Calculated properties

When orthorhombic SrSnO3 (#62) is calculated with DD-r²SCANH with spin-orbit coupling, the excess of the least direct gap over the band gap by DD-r2SCANH is 0.04 eV.

We ran HSE06 on Na2O2 (P-62m) and found that its calculated least direct gap is 4.45 eV.

When NaLi3I4 (Pca21) is calculated with r²SCAN+rVV10, the static dielectric constant is 4.6.

We ran r²SCAN+rVV10 on Be1 C2 Sc2 (#139) and found that its formation energy is -0.51 eV per atom.